Calculated properties

The (110) face of Nb4RhPt3 (P4/mmm) (9.9 Å thick) was studied in SOGGA (remark: doubtful: it includes the strain energy of another functional's geometry), where its surface energy per unit area equals 2.86 J/m2.

Within BLYP, the (110) surface of Na3BrI2 (I4/mmm) (9.4 Å film) (remark: doubtful: it includes the strain energy of another functional's geometry) is found to have a surface energy per unit area of 0.02 J/m2.

Within DFT-r2SCAN, the (10-10) face of Ti2ZnAl3 (P6_3/mmc) (8.9 Å thick) is found to have a surface energy per unit area of 1.76 J/m2.

Within DFT-PBEsol, the (100) face of Hf2Co2Zn (Immm) (8.0 Å thick) is found to have a surface energy per unit area of 2.22 J/m2.

The (10-10) surface of Ti5Co7 (P-3m1) (12.4 Å film) was studied in MACE-MPA-0 (machine-learned potential), where its surface energy per unit area equals 2.27 J/m2.

The (110) surface of V3Ni2 (I4/mmm) (7.0 Å film) was studied in MEAM (force field), where its surface energy per unit area equals 2.16 J/m2.

Within r²SCAN+SOC, the (10-10) surface of Ga2AlSb3 (P63mc) (11.2 Å film) (remark: doubtful: it includes the strain energy of another functional's geometry) is found to have a surface energy per unit area of 0.51 J/m2.

Within DFT-HSE06, the (100) face of Mn2Fe5Al (I4/mmm) (9.7 Å thick) (remark: doubtful: it includes the strain energy of another functional's geometry) is found to have a surface energy per unit area of 1.35 J/m2.

Within HISS, the (100) surface of LaPdGeN (P4/nmm) (3.9 Å film) (remark: doubtful: it includes the strain energy of another functional's geometry) is found to have a surface energy per unit area of 0.93 J/m2.

The (100) face of Pd7Cu5 (C2/m) (7.2 Å thick) was studied in HSE12s (remark: doubtful: it includes the strain energy of another functional's geometry), where its surface energy per unit area equals 1.43 J/m2.

Within DFT (LDA), the (10-10) surface of HgZnO2 (R-3m) (3.7 Å film) is found to have a surface energy per unit area of 1.62 J/m2.

Within MACE-MPA-0 (machine-learned potential), the (110) face of MnNi2Ga3 (P4/mmm) (7.7 Å thick) is found to have a surface energy per unit area of 1.07 J/m2.